{"formula": "HfSnS3Se", "sg": "P-1, triclinic", "case": "Br substitutional on Se (BrSe), 1 in every 4 substituted", "xc": "r2SCAN+D3(BJ)", "lattice constant a [Å]": 3.662, "length of lattice vector b [Å]": 6.349, "unit-cell parameter c [Å]": 12.59, "average distance from the impurity site to the 3 nearest atoms [Å]": 2.777, "relative change in volume per atom [%]": -0.269}